We ran DFT (r2SCAN) on a neutral Sc-on-In antisite (site 1 of 2) in ScIn2CrS6 [R3] (40-atom cell, from the pure elements) and found that its formation energy is -3.50 eV.